DFT results

According to EV93, AgSeO₃ [P2₁/m] (remark: doubtful) has a directionally averaged hole effective mass (harmonic mean) of 2.862 m_e.

According to rVV10, C₂₂H₈S₆ [P-1] (under 0.5 GPa pressure) (remark: doubtful: the cell isn't fully relaxed) has a directionally averaged hole effective mass (harmonic mean) of 3.905 m_e.

At the GLLB-SC level, MgScAlTe4 [I-4] (-1% uniaxial strain along [110]) (remark: doubtful) shows a directionally averaged hole effective mass (harmonic mean) of 1.013 m_e.

According to DFT (PBEsol), Cs3SO4H [P-43m] has a directionally averaged hole effective mass (harmonic mean) of 0.502 m_e, a Voigt–Reuss–Hill shear modulus of 11.44 GPa, a Young's modulus E in the Hill approximation of 29.16 GPa, a c11 of 38.28 GPa and a c12 of 13.24 GPa.

According to r²SCAN+rVV10, Rb₃TaTe₄ [I-43m] (+2.4% (001) biaxial strain) has a directionally averaged hole effective mass (harmonic mean) of 0.909 m_e.

At the LMBJ level, AgCd₂InS₄ [I-42m] shows a directionally averaged hole effective mass (harmonic mean) of 0.763 m_e.

According to TASK, ordered Mg₀.₂Zn₀.₈S₀.₈Te₀.₂ [I-4m2] (fixed MgCd₄S₄Te cell) has a directionally averaged hole effective mass (harmonic mean) of 0.610 m_e.

According to r²SCAN+D3(BJ), C₁₃H₁₀N₄O₅ [C2] (-1.5% (010) biaxial strain) (remark: doubtful) has a directionally averaged hole effective mass (harmonic mean) of 3.115 m_e.

At the DFT (r2SCAN) level, MgHg2ZnTe4 [P-4m2] (+1% uniaxial strain along [001]) shows a directionally averaged hole effective mass (harmonic mean) of 0.160 m_e, a strain energy per atom of 0.278 meV atom⁻¹ and a uniaxial normal stress (compression negative) of 0.272 GPa.

According to MN12-L, B1 aluminium nitride has a directionally averaged hole effective mass (harmonic mean) of 0.672 m_e.

According to DFT (r2SCAN), Al5PAs3Sb [C222] (C2 order with 40% unlike pairs) has a directionally averaged hole effective mass (harmonic mean) of 0.276 m_e.

At the DFT (PBEsol) level, ordered In₀.₆Al₀.₄P₀.₆As₀.₄ [R3m] shows a directionally averaged hole effective mass (harmonic mean) of 0.169 m_e.

According to DFT-LDA, R-niobia has a directionally averaged hole effective mass (harmonic mean) of 1.890 m_e.

At the DFT-LDA level, S₂As₂O₉ [P2₁/c] shows a directionally averaged hole effective mass (harmonic mean) of 2.520 m_e.

According to r²SCAN+D3(BJ), Hf4ZrS10 [C2/m] (+1.5% shear strain between [010] and [001]) has a directionally averaged hole effective mass (harmonic mean) of 0.783 m_e, a strain energy per atom of 0.860 meV atom⁻¹ and a τ of 0.827 GPa.

At the DFT (PBEsol) level, 2H-strontium nickelate ([1-100] axis strained uniaxially by +1.5%) (remark: doubtful) shows a directionally averaged hole effective mass (harmonic mean) of 3.319 m_e.

At the DFT (r2SCAN) level, M'-yttrium orthotantalate [P2/c] (+2.4% [010]/[001] shear strain) shows a directionally averaged hole effective mass (harmonic mean) of 1.899 m_e, a strain energy per atom of 1.458 meV atom⁻¹ and a τ of 1.584 GPa.

According to AM05, Na₂LiAg₃C₆ [R32] has a directionally averaged hole effective mass (harmonic mean) of 1.702 m_e.

At the optB88-vdW level, Ba₂Cd₂AsSbF₂ [P4mm] shows a directionally averaged hole effective mass (harmonic mean) of 0.332 m_e.

At the mBJ level, CaBi₂O₆ [P-31m] (under biaxial strain of +1% in the (10-10) plane, other dimensions fixed) shows a directionally averaged hole effective mass (harmonic mean) of 5.247 m_e.

At the rev-vdW-DF2 level, SnHf₂SSe₅ [Cm] (remark: doubtful: the gap is so narrow that the bands may be inverted) shows a directionally averaged hole effective mass (harmonic mean) of 0.443 m_e.

According to r²SCAN+D3(BJ), C₅H₈F₄N₂O [C2/c] (-0.75% (001) biaxial strain) (remark: doubtful) has a directionally averaged hole effective mass (harmonic mean) of 7.939 m_e.

At the GLLB-SC level, B₆As₅Sb [Pm] (under biaxial strain of -3% in the (100) plane, other dimensions fixed) shows a directionally averaged hole effective mass (harmonic mean) of 0.238 m_e.

At the vdW-DF2 level, AlSiO₃ [P-31m] shows a directionally averaged hole effective mass (harmonic mean) of 0.942 m_e.